Calculated properties

HISS run on N_O defect in a-In-Ga-Zn-O with a cation ratio of In:Ga:Zn = 5:1:6, first coordination shell of the O site before defect formation: Zn 1.99 Å, In 2.05 Å, Zn 2.12 Å, In 2.31 Å (remark: a learned potential made the glass; not checked against measurements, and a related check on crystals missed; a single hole may be bound too weakly; one site in one model) finished: effective correlation energy U_eff = 1.69 eV
scalar-relativistic ωB97M-V run on O–F pair (neutral atoms, isolated), lowest-energy state found, with respect to the isolated atoms (remark: not checked against measurements) finished: interatomic potential at 0.8 Å = 22.95 eV, interatomic potential at 0.9 Å = 9.818 eV, interatomic potential at 1 Å = 3.038 eV, interatomic potential at 1.1 Å = -0.328 eV, interatomic potential at 1.2 Å = -1.846 eV